Calculated properties

* Cs2AuScI6 (P4/mmm): G0W0@r²SCAN (with r²SCAN's spin-orbit coupling added) calculated lowest direct G₀W₀ quasiparticle gap including SOC 2.55 eV, calculated difference between the direct and fundamental band gaps (G0W0+SOC) 1.12 eV
* Li2CdGeS4 (Pmn21): G0W0@r²SCAN (with r²SCAN's spin-orbit coupling added) calculated lowest direct G₀W₀ quasiparticle gap including SOC 4.08 eV, calculated difference between the direct and fundamental band gaps (G0W0+SOC) 0.00 eV
* AgBaTeF (P4/nmm): G0W0@r²SCAN (with r²SCAN's spin-orbit coupling added) calculated lowest direct G₀W₀ quasiparticle gap including SOC 2.60 eV, calculated difference between the direct and fundamental band gaps (G0W0+SOC) 0.00 eV
* Cd3PI3 (Pm): G0W0@r²SCAN (with r²SCAN's spin-orbit coupling added) calculated lowest direct G₀W₀ quasiparticle gap including SOC 2.49 eV, calculated difference between the direct and fundamental band gaps (G0W0+SOC) 0.00 eV
* yttrium carbonate fluoride (Y(CO3)F) (P-62c): G0W0@r²SCAN (with r²SCAN's spin-orbit coupling added) calculated lowest direct G₀W₀ quasiparticle gap including SOC 8.13 eV, calculated difference between the direct and fundamental band gaps (G0W0+SOC) 0.02 eV
* CdNa6O4 (P63mc): G0W0@r²SCAN (with r²SCAN's spin-orbit coupling added) calculated lowest direct G₀W₀ quasiparticle gap including SOC 3.54 eV, calculated difference between the direct and fundamental band gaps (G0W0+SOC) 0.00 eV
* ZnKP (P63/mmc): G0W0@r²SCAN (with r²SCAN's spin-orbit coupling added) calculated lowest direct G₀W₀ quasiparticle gap including SOC 1.98 eV, calculated difference between the direct and fundamental band gaps (G0W0+SOC) 0.00 eV
* HgNa2O2 (I4/mmm): G0W0@r²SCAN (with r²SCAN's spin-orbit coupling added) calculated lowest direct G₀W₀ quasiparticle gap including SOC 3.48 eV, calculated difference between the direct and fundamental band gaps (G0W0+SOC) 0.14 eV
* BeCaAsI (P-3m1): G0W0@r²SCAN (with r²SCAN's spin-orbit coupling added) calculated lowest direct G₀W₀ quasiparticle gap including SOC 3.02 eV, calculated difference between the direct and fundamental band gaps (G0W0+SOC) 0.76 eV
* zirconium selenite (Zr(SeO3)2) (P21): G0W0@r²SCAN (with r²SCAN's spin-orbit coupling added) calculated lowest direct G₀W₀ quasiparticle gap including SOC 6.69 eV, calculated difference between the direct and fundamental band gaps (G0W0+SOC) 0.07 eV
* NbTl3S4 (I-43m): G0W0@r²SCAN (with r²SCAN's spin-orbit coupling added) calculated lowest direct G₀W₀ quasiparticle gap including SOC 3.20 eV, calculated difference between the direct and fundamental band gaps (G0W0+SOC) 0.17 eV
* orthorhombic CsSnBr3 (Pnma): G0W0@r²SCAN (with r²SCAN's spin-orbit coupling added) calculated lowest direct G₀W₀ quasiparticle gap including SOC 1.54 eV, calculated difference between the direct and fundamental band gaps (G0W0+SOC) 0.00 eV
* calcium nitride fluoride (Ca2NF) (R-3m): G0W0@r²SCAN calculated lowest direct G₀W₀ quasiparticle gap including SOC 3.58 eV, calculated difference between the direct and fundamental band gaps (G0W0+SOC) 0.00 eV
* ZrOTe (P4/nmm): G0W0@r²SCAN (with r²SCAN's spin-orbit coupling added) calculated lowest direct G₀W₀ quasiparticle gap including SOC 1.61 eV, calculated difference between the direct and fundamental band gaps (G0W0+SOC) 0.24 eV
* SnKGeH (P3m1): G0W0@r²SCAN (with r²SCAN's spin-orbit coupling added) calculated lowest direct G₀W₀ quasiparticle gap including SOC 1.06 eV, calculated difference between the direct and fundamental band gaps (G0W0+SOC) 0.00 eV
* ZnNaPS4 (I-4): G0W0@r²SCAN (with r²SCAN's spin-orbit coupling added) calculated lowest direct G₀W₀ quasiparticle gap including SOC 5.04 eV, calculated difference between the direct and fundamental band gaps (G0W0+SOC) 0.12 eV
* PbBO2F (P21): G0W0@r²SCAN (with r²SCAN's spin-orbit coupling added) calculated lowest direct G₀W₀ quasiparticle gap including SOC 6.24 eV, calculated difference between the direct and fundamental band gaps (G0W0+SOC) 0.61 eV
* Ga2CdGe2Te2Br2 (P-3m1): G0W0@r²SCAN (with r²SCAN's spin-orbit coupling added) calculated lowest direct G₀W₀ quasiparticle gap including SOC 1.57 eV, calculated difference between the direct and fundamental band gaps (G0W0+SOC) 0.00 eV
* lithium metathioborate (LiBS2) (I-42d): G0W0@r²SCAN calculated lowest direct G₀W₀ quasiparticle gap including SOC 4.03 eV, calculated difference between the direct and fundamental band gaps (G0W0+SOC) 0.00 eV
* BaAu2S4O16 (I422): G0W0@r²SCAN (with r²SCAN's spin-orbit coupling added) calculated lowest direct G₀W₀ quasiparticle gap including SOC 4.53 eV, calculated difference between the direct and fundamental band gaps (G0W0+SOC) 0.03 eV
* RhI2Br (C2/m): G0W0@r²SCAN (with r²SCAN's spin-orbit coupling added) calculated lowest direct G₀W₀ quasiparticle gap including SOC 2.08 eV, calculated difference between the direct and fundamental band gaps (G0W0+SOC) 0.12 eV
* perite BiPbO2Cl: G0W0@r²SCAN (with r²SCAN's spin-orbit coupling added) calculated lowest direct G₀W₀ quasiparticle gap including SOC 3.19 eV, calculated difference between the direct and fundamental band gaps (G0W0+SOC) 0.02 eV
* SnSrGeSe3S (Ama2): G0W0@r²SCAN (with r²SCAN's spin-orbit coupling added) calculated lowest direct G₀W₀ quasiparticle gap including SOC 2.39 eV, calculated difference between the direct and fundamental band gaps (G0W0+SOC) 0.13 eV
* AlBiS3 (Ama2): G0W0@r²SCAN (with r²SCAN's spin-orbit coupling added) calculated lowest direct G₀W₀ quasiparticle gap including SOC 2.76 eV, calculated difference between the direct and fundamental band gaps (G0W0+SOC) 0.32 eV